PBEsol on rescaled r2SCAN geometries gives a suspended 2.3 nm diameter [110]-oriented nanowire of Au (gold) [Fm3̄m] (69 atoms per repeat, 300 K, current along the wire) (remark: not checked against measurements) a ballistic electrical conductance for a chemical potential shift of -0.2 eV of 45.3 G₀, a ballistic electrical conductance for a chemical potential shift of -0.1 eV of 46.3 G₀, a ballistic electrical conductance for a chemical potential shift of +0.1 eV of 49.3 G₀ and a ballistic electrical conductance for a chemical potential shift of +0.2 eV of 49.1 G₀.

PBEsol + non-self-consistent spin-orbit coupling on rescaled r2SCAN geometries gives a suspended 0.48 nm diameter [110]-oriented nanowire of Mo₂N (dimolybdenum nitride) [I4₁/amd] (9 atoms per repeat, as Mo6N3, 300 K, current along the wire) (remark: not checked against measurements; partly reconstructed from the ideal cut; functionals differ widely on its moments) a ballistic electrical conductance for a chemical potential shift of -0.2 eV of 1.74 G₀, a ballistic electrical conductance for a chemical potential shift of -0.1 eV of 1.37 G₀, a ballistic electrical conductance for a chemical potential shift of +0.1 eV of 0.843 G₀ and a ballistic electrical conductance for a chemical potential shift of +0.2 eV of 0.142 G₀.

r2SCAN gives a suspended 0.43 nm diameter [001]-oriented nanowire of TiSi₂ (titanium disilicide) [Fddd] (with a the shortest axis and c the longest, 9 atoms per repeat, as Ti3Si6, 300 K, current along the wire) (remark: not checked against measurements; partly reconstructed from the ideal cut; magnetic here, unlike the bulk, perhaps spuriously; another spin state competes; gapped, so only thermal carriers conduct and the value is very unsure) a ballistic conductance Gb of 0.0077 G₀, a ballistic conductance per unit cross-sectional area of 0.0040 ×10¹⁵ S/m², a ballistic conductance per unit area relative to bulk of 0.0075 and an electrical conductivity normalized to the bulk value for the same constant relaxation time of 0.0020.

PBEsol on rescaled r2SCAN geometries gives a suspended 0.79 nm diameter [0001]-oriented nanowire of Ta₂N (tantalum heminitride) [P3̄m1] (18 atoms per repeat, as Ta12N6, 300 K, current along the wire) (remark: not checked against measurements) a ballistic conductance Gb of 1.41 G₀, a ballistic conductance per unit cross-sectional area of 0.225 ×10¹⁵ S/m², a ballistic conductance per unit area relative to bulk of 0.247, an electrical conductivity normalized to the bulk value for the same constant relaxation time of 0.0535 and a majority-spin ballistic conductance fraction G_maj/(G_maj + G_min) of 46 %.

RPBE on rescaled r2SCAN geometries predicts that a suspended 0.85 nm diameter [21̄1̄0]-oriented nanowire of Ni₂Al₃ [P3̄m1] (17 atoms per repeat, as Al10Ni7, 300 K, current along the wire) (remark: not checked against measurements) has a ballistic conductance Gb of 3.66 G₀, a ballistic conductance per unit cross-sectional area of 0.478 ×10¹⁵ S/m², a ballistic conductance per unit area relative to bulk of 0.830 and an electrical conductivity normalized to the bulk value for the same constant relaxation time of 0.330.

PBEsol on rescaled r2SCAN geometries gives a suspended 0.87 nm diameter [100]-oriented nanowire of Ru₂Si [Pnma] (24 atoms per repeat, as Ru16Si8, 300 K, current along the wire) (remark: not checked against measurements; partly reconstructed from the ideal cut) a ballistic conductance Gb of 2.68 G₀, a ballistic conductance per unit cross-sectional area of 0.353 ×10¹⁵ S/m², a ballistic conductance per unit area relative to bulk of 0.685 and an electrical conductivity normalized to the bulk value for the same constant relaxation time of 0.652.

r2SCAN predicts that a suspended 0.65 nm diameter [110]-oriented nanowire of Pt₂Si (diplatinum silicide) [I4/mmm] (12 atoms per repeat, as Pt8Si4, 300 K, current along the wire) (remark: not checked against measurements; partly reconstructed from the ideal cut) has a ballistic electrical conductance for a chemical potential shift of -0.2 eV of 2.06 G₀, a ballistic electrical conductance for a chemical potential shift of -0.1 eV of 2.49 G₀, a ballistic electrical conductance for a chemical potential shift of +0.1 eV of 2.02 G₀ and a ballistic electrical conductance for a chemical potential shift of +0.2 eV of 2.87 G₀.

r2SCAN gives a suspended 0.46 nm diameter [101̄0]-oriented nanowire of Al₃Ir [P6₃/mmc] (8 atoms per repeat, as Al6Ir2, 300 K, current along the wire) (remark: not checked against measurements; partly reconstructed from the ideal cut; magnetic here, unlike the bulk, perhaps spuriously; very sensitive to the Fermi level) a ballistic electrical conductance for a chemical potential shift of -0.2 eV of 1.40 G₀, a ballistic electrical conductance for a chemical potential shift of -0.1 eV of 1.03 G₀, a ballistic electrical conductance for a chemical potential shift of +0.1 eV of 2.13 G₀ and a ballistic electrical conductance for a chemical potential shift of +0.2 eV of 2.95 G₀.

PBEsol predicts that a free-standing 1.74 nm diameter [110] nanowire of CoAl [Pm-3m] (84 atoms per repeat, as Al42Co42, 300 K, current along the wire) (remark: not checked against measurements) has a ballistic electrical conductance for a chemical potential shift of -0.2 eV of 10.0 G₀, a ballistic electrical conductance for a chemical potential shift of -0.1 eV of 9.76 G₀, a ballistic electrical conductance for a chemical potential shift of +0.1 eV of 9.69 G₀ and a ballistic electrical conductance for a chemical potential shift of +0.2 eV of 11.6 G₀.

RPBE on rescaled r2SCAN geometries gives a suspended 0.93 nm diameter [001]-oriented nanowire of ZrSi₂ (zirconium disilicide) [Cmcm] (15 atoms per repeat, as Zr5Si10, 300 K, current along the wire) (remark: not checked against measurements; partly reconstructed from the ideal cut; very sensitive to the Fermi level) a ballistic electrical conductance for a chemical potential shift of -0.2 eV of 3.33 G₀, a ballistic electrical conductance for a chemical potential shift of -0.1 eV of 3.59 G₀, a ballistic electrical conductance for a chemical potential shift of +0.1 eV of 3.88 G₀ and a ballistic electrical conductance for a chemical potential shift of +0.2 eV of 5.32 G₀.

RPBE on rescaled r2SCAN geometries gives a free-standing 1.03 nm diameter [10-10] nanowire of Pd2Al3 [P-3m1] (38 atoms per repeat, as Al22Pd16, 300 K, current along the wire) (remark: not checked against measurements) a ballistic conductance Gb of 3.05 G₀, a ballistic conductance per unit cross-sectional area of 0.278 ×10¹⁵ S/m², a ballistic conductance per unit area relative to bulk of 0.496 and an electrical conductivity normalized to the bulk value for the same constant relaxation time of 0.210.

RPBE on rescaled r2SCAN geometries predicts that a suspended 1.84 nm diameter [110]-oriented nanowire of TiN (titanium(III) nitride) [Fm3̄m] (84 atoms per repeat, as Ti42N42, 300 K, current along the wire) (remark: not checked against measurements; the k-mesh may miscount a channel) has a ballistic electrical conductance for a chemical potential shift of -0.2 eV of 12.2 G₀, a ballistic electrical conductance for a chemical potential shift of -0.1 eV of 10.7 G₀, a ballistic electrical conductance for a chemical potential shift of +0.1 eV of 13.3 G₀ and a ballistic electrical conductance for a chemical potential shift of +0.2 eV of 14.8 G₀.

PBEsol + non-self-consistent spin-orbit coupling on rescaled r2SCAN geometries predicts that a free-standing 0.86 nm diameter [001] nanowire of PdSi [Pnma] (24 atoms per repeat, as Pd12Si12, 300 K, current along the wire) (remark: not checked against measurements; partly reconstructed from the ideal cut) has a ballistic conductance Gb of 2.13 G₀, a ballistic conductance per unit cross-sectional area of 0.289 ×10¹⁵ S/m², a ballistic conductance per unit area relative to bulk of 0.625 and an electrical conductivity normalized to the bulk value for the same constant relaxation time of 0.298.

RPBE on rescaled r2SCAN geometries gives a suspended 0.44 nm diameter [110]-oriented nanowire of Mo₃Al [Pm3̄n] (7 atoms per repeat, as Al2Mo5, 300 K, current along the wire) (remark: not checked against measurements; functionals differ widely on its moments; gapped, so only thermal carriers conduct and the value is very unsure) a ballistic conductance Gb of 0.190 G₀, a ballistic conductance per unit cross-sectional area of 0.0953 ×10¹⁵ S/m², a ballistic conductance per unit area relative to bulk of 0.195, an electrical conductivity normalized to the bulk value for the same constant relaxation time of 0.0654 and a fraction of the ballistic conductance carried by the more conductive spin channel of 78 %.

PBEsol + non-self-consistent spin-orbit coupling on rescaled r2SCAN geometries predicts that a suspended 0.65 nm diameter [0001]-oriented nanowire of Re (rhenium) [P6₃/mmc] (10 atoms per repeat, 300 K, current along the wire) (remark: not checked against measurements) has a ballistic electrical conductance for a chemical potential shift of -0.2 eV of 4.37 G₀, a ballistic electrical conductance for a chemical potential shift of -0.1 eV of 5.74 G₀, a ballistic electrical conductance for a chemical potential shift of +0.1 eV of 6.10 G₀ and a ballistic electrical conductance for a chemical potential shift of +0.2 eV of 5.93 G₀.

r2SCAN gives a suspended 1.59 nm diameter [0001]-oriented nanowire of WC (tungsten monocarbide) [P6̄m2] (54 atoms per repeat, as W27C27, 300 K, current along the wire) (remark: not checked against measurements; magnetic here, unlike the bulk, perhaps spuriously; functionals differ widely on its moments) a ballistic electrical conductance for a chemical potential shift of -0.2 eV of 14.4 G₀, a ballistic electrical conductance for a chemical potential shift of -0.1 eV of 12.1 G₀, a ballistic electrical conductance for a chemical potential shift of +0.1 eV of 12.7 G₀ and a ballistic electrical conductance for a chemical potential shift of +0.2 eV of 16.0 G₀.

r2SCAN predicts that a free-standing 1.54 nm diameter [110] nanowire of Nb [Im-3m] (48 atoms per repeat, 300 K, current along the wire) (remark: not checked against measurements; magnetic here, unlike the bulk, perhaps spuriously; functionals differ widely on its moments; its moments gain little, and may vanish with more k-points) has a ballistic electrical conductance for a chemical potential shift of -0.2 eV of 12.1 G₀, a ballistic electrical conductance for a chemical potential shift of -0.1 eV of 11.1 G₀, a ballistic electrical conductance for a chemical potential shift of +0.1 eV of 13.7 G₀ and a ballistic electrical conductance for a chemical potential shift of +0.2 eV of 11.3 G₀.

RPBE on rescaled r2SCAN geometries gives a suspended 0.96 nm diameter [100]-oriented nanowire of AuAl₂ (gold dialuminide) [Fm3̄m] (24 atoms per repeat, as Al16Au8, 300 K, current along the wire) (remark: not checked against measurements) a ballistic electrical conductance for a chemical potential shift of -0.2 eV of 6.63 G₀, a ballistic electrical conductance for a chemical potential shift of -0.1 eV of 4.96 G₀, a ballistic electrical conductance for a chemical potential shift of +0.1 eV of 4.28 G₀ and a ballistic electrical conductance for a chemical potential shift of +0.2 eV of 3.25 G₀.